At the PBEsol level, Ge2 La1 Ru2 in I4/mmm, No. 139 shows a density of states N(E) averaged over approximately EF ± 0.2 eV of 0.468 states/eV per atom, an intraband plasma frequency ωp (isotropic average) of 4.138 eV, a free-carrier plasma energy in the ab plane of 3.237 eV, an intraband plasma energy for polarisation parallel to the c axis of 5.514 eV, a direction-averaged ρλ of 16.21 10⁻¹⁶ Ω m² and a bulk resistivity × MFP, basal plane of 25.12 10⁻¹⁶ Ω m².

At the LDA level, Cd1 Co1 Se2 in R3m, No. 160 shows a density of states N(E) averaged over approximately EF ± 0.2 eV of 0.791 states/eV per atom, an average vF of 2.707 10⁵ m/s, a spin polarisation near the Fermi level of -21.96 % and a largest atomic spin magnetic moment of 1.373 μ_B.

According to PBEsol, Cr1 N2 Ti1 in P4/mmm, No. 123 (+3.6% uniaxial strain along [001]) has a density of states N(E) averaged over approximately EF ± 0.2 eV of 0.419 states/eV per atom, an average vF of 4.856 10⁵ m/s, a spin polarisation near the Fermi level of 5.93 %, a largest atomic spin magnetic moment of 2.357 μ_B, a strain energy per atom of 18.60 meV/atom and a uniaxial stress (tension positive) of 17.47 GPa.

At the r2SCAN level, NiPd in R-3m shows a density of states N(E) averaged over approximately EF ± 0.2 eV of 0.534 states/eV per atom, an average vF of 5.140 10⁵ m/s, a spin polarisation near the Fermi level of -44.65 % and a largest atomic spin magnetic moment of 1.068 μ_B.

At the PBEsol level, Ag2 Cu1 Sn1 in P21/m, No. 11 (+1% biaxial strain in the (001) plane) shows a density of states N(E) averaged over approximately EF ± 0.2 eV of 0.251 states/eV per atom, a strain energy per atom of 0.566 meV/atom and a mean biaxial stress (tension positive) of 0.534 GPa.

At the PBEsol level, Pt1 Rh1 in P-6m2, No. 187 (at 8 GPa) shows a density of states N(E) averaged over approximately EF ± 0.2 eV of 1.921 states/eV per atom and an average vF of 3.320 10⁵ m/s.

According to PBE, ordered CoNiGe0.5Si1.5 in Pm, No. 6 has a density of states N(E) averaged over approximately EF ± 0.2 eV of 0.366 states/eV per atom.

According to PBEsol, F1 Pb2 Sb1 in P4/mmm, No. 123 has a density of states N(E) averaged over approximately EF ± 0.2 eV of 0.303 states/eV per atom, an average vF of 5.454 10⁵ m/s, a Hill-averaged shear modulus GH of 21.82 GPa, an E_Hill of 56.96 GPa, an elastic tensor component C11 of 101.3 GPa and an elastic tensor component C12 of 43.43 GPa.